First-principles data

Formula, Case, Theory, Remark, ΔE_ads of the pre-reaction complex (negative when bound) [eV], ΔE from infinitely separated reactants to infinitely separated products [eV], E_rxn at the preferred site among those considered (non-interacting reactants to non-interacting products) [eV], E(adsorbed products before desorption) − E(separated reactants) [eV], Energy cost of releasing the product molecule from the surface into the gas phase [eV]
α-cristobalite SiO2(101) with 4.9 single silanols per nm², "reaction In-O-H* + Zr(NMe2)4 → In-O-Zr(NMe2)3* + HNMe2 (next cycle's ligand exchange; following O-H* + InMe3 → O-InMe2* + CH4 and then O-InMe2* + H2O → O-InMe(OH)* + CH4 and then O-InMe(OH)* + H2O → O-In(OH)2* + CH4; the grafted In is bonded to one O and one OH of the surface), 1.63 nm² cell", HSE06-D3(BJ)//r2SCAN+rVV10, not checked against measurements; the starting surface has a lower form, -2.20, -1.50, -1.82, -2.88, 1.38